DFT results

According to DFT (r2SCAN), La<sub>3</sub>Si<sub>6</sub>N<sub>11</sub> [No. 100] has a phonon contribution to the Helmholtz free energy (T = 50 K) of 94 meV per atom, a phonon contribution to the Helmholtz free energy (T = 100 K) of 93 meV per atom, a phonon contribution to the Helmholtz free energy (T = 200 K) of 87 meV per atom, a phonon contribution to the Helmholtz free energy (T = 298 K) of 75 meV per atom, a phonon contribution to the Helmholtz free energy (T = 600 K) of 9 meV per atom and a phonon contribution to the Helmholtz free energy (T = 1000 K) of -130 meV per atom.

According to DFT (r2SCAN), La<sub>3</sub>SiN<sub>4</sub>F [No. 62] has an α<sub>e</sub> of 2.40, an electron polaron binding energy of 140 meV, an e⁻ polaron eff. mass of 2.5 mₑ, a Fröhlich electron-phonon coupling parameter for holes of 2.80, a hole polaron stabilization energy of 164 meV and a m<sub>pol</sub> (holes) of 3.7 mₑ.